Simulation summary

Compound	Symmetry	System	measured	Theory	Remark	Result
BiIn2O2	No. 69	-	-	LDA	-	density of states within about 0.4 eV of the Fermi level 0.309 states/eV per atom
O8Pb2Ti3	No. 12	-	-	MACE-MPA-0 (machine-learned potential)	-	lowest optical phonon at the zone centre (negative if imaginary) 38.42 cm⁻¹
LaMgNi2P2	No. 164	(11-20) surface plane, 5.9 Å thin film	-	PBEsol	-	density of states within about 0.2 eV of the Fermi level 0.596 states/eV per atom
C2HfN2Ti3	No. 99	(110) surface plane, 10.9 Å thin film	-	PBEsol	-	work function 3.4 eV
CuF3	No. 204	-	-	r2SCAN+D3(BJ)	-	density of states within about 0.4 eV of the Fermi level 0.364 states/eV per atom
CaZnSi	P63/mmc	neutral Si vacancy, 24-atom cell	-	HSEsol	-	density of states within about 0.4 eV of the Fermi level 0.292 states/eV per atom
TaVMnOs	I4/mmm	-	-	MACE-MPA-0 (machine-learned potential)	-	transverse speed of sound in a polycrystal 2.356 km/s; elastic Debye temperature 326.7 K
Zr6CO2	P-31m	-	-	r2SCAN	-	volume 16 Å³ per atom
BaSn2Zn	No. 15	substitutional gold on the zinc site (AuZn), 1/8 substitution	-	HSE06	-	substitution energy -0.5 eV
Pt3V	No. 221	(311) surface plane, 4.7 Å thin film	-	HSE06	doubtful	work function 5.1 eV
hexagonal N3U2	-	-	-	PBEsol	-	density of states within about 0.2 eV of the Fermi level 1.004 states/eV per atom; spin polarisation near the Fermi level 72.71 %; largest spin moment on one atom 1.107 μB
Ni2CuIn2	-	(11-20) film, about 8 Å thick (on the ordered crystal's own axes), with Sn for the outermost In	-	HISS	-	work function 4.6 eV
ThAsS	P4/nmm	-	-	r2SCAN+SOC	-	calculated band gap 0.0 eV
Al4As3InSb2	No. 8	-	-	SCAN	-	hole mass (harmonic mean over directions) 0.195 m_e
Rh3Ta	No. 194	(0001) surface plane, 4.4 Å thin film	-	r2SCAN	-	work function 4.9 eV
MnFe6Al5	Cmmm	(010) surface, 18.0 Å film	-	BLYP	-	calculated band gap 0.0 eV
Ti3FeAl3Si2	P-62m	V substituting for Ti, 11.1% V	-	LDA	-	density of states within about 0.4 eV of the Fermi level 0.780 states/eV per atom
InAlN2	Cm	neutral In interstitial, 32-atom cell	-	r2SCAN	-	largest shift of a host atom 1.198 Å
CrB-type YGe	Cmcm	-	band gap = 0 eV (metallic, no gap)	HSE06	-	calculated band gap 0.0 eV
Al5Fe	No. 140	substitutional mercury on the aluminum site (HgAl) (2-fold site), 1/40 substitution	-	r2SCAN	-	lattice constant a 6.232 Å; lattice constant c 9.619 Å; mean distance from the doped site to its 2 nearest neighbours 2.602 Å; change in volume per atom 0.812 %
NbS8Sn3	-	substitutional zirconium on the niobium site (ZrNb) in a sheet, 1/4 substitution	-	r2SCAN	-	lattice constant a 3.618 Å; lattice constant b 12.86 Å; height between the outermost atoms 3.010 Å; mean distance from the doped site to its 6 nearest neighbours 2.588 Å; change in area per atom 0.422 %
AlGa5Sb6	No. 25	neutral missing antimony atom (VSb) (site 1 of 4), 24-atom host supercell	-	mBEEF	-	calculated gap between filled and empty levels 0.000 eV
LiCNS	Pnma	(010) surface, 5.4 Å film	-	HSE06	doubtful: the cells may differ in a second way, such as a distortion that only some of them made, so their differences needn't come from the stated change	calculated band gap 5.1 eV
Sc5Co2	C2/c	(110) surface, 10.8 Å film	-	LDA	doubtful: it includes the strain energy of another functional's geometry	surface energy 1.5 J/m²